DFT results

Formula & Space group & System & Functional & Computed smallest valence-to-conduction band gap at the same k-point [eV] \\
\hline
LiTlHgTe2 & C2/m & (110) surface, 8.6 Å film & rev-vdW-DF2 & 1.340 \\
orthorhombic ordered Cd$_{0.5}$Zn$_{0.5}$S(100) & Pna2$_{1}$, No. 33 & t$_{film}$ = 10.2 Å & DFT (PBEsol) & 1.764 \\
KGeF3 & - & (100) film, about 14 Å thick (on the ordered crystal's own axes), with Rb for the outermost K & HISS & 4.934 \\
tetragonal Ba$_{4}$SbTe$_{2}$Cl(100) & I4/mmm, No. 139 & t$_{film}$ = 3.4 Å & HSE06 hybrid DFT & 1.371 \\
orthorhombic CsPb$_{2}$Cl$_{5}$(100) & Immm, No. 71 & t$_{film}$ = 10.8 Å & r²SCAN+rVV10 & 3.696 \\
monoclinic Cs$_{2}$Al$_{2}$P$_{2}$S(110) & C2/m, No. 12 & t$_{film}$ = 11.2 Å & DFT (PBEsol) & 2.040 \\
trigonal BaTiV$_{2}$O$_{8}$(10-10) & P-3m1, No. 164 & t$_{film}$ = 9.5 Å & HSE06 hybrid DFT & 4.188 \\
monoclinic Tl$_{2}$Cu$_{2}$HfSe$_{4}$(010) & C2/m, No. 12 & t$_{film}$ = 3.8 Å & HSE06 hybrid DFT & 2.084 \\
monoclinic KGeH$_{3}$ (potassium germyl) & P2$_{1}$/m, No. 11 & - & r2SCAN meta-GGA & 2.875 \\
RbAuC2 & P4/mmm & - & r2SCAN meta-GGA & 2.339 \\
Pb2O3 & R-3 & (11-20) surface, 8.6 Å film & HSE06 hybrid DFT & 2.031 \\
MgC2 & P42/mnm & (100) surface, 3.9 Å film & HSE06 hybrid DFT & 4.843 \\